According to optB88-vdW, hafnium(IV) selenide (P6_3/mmc, no. 194) has an energy relative to the octahedral (1T) structure of 182.3 meV/atom.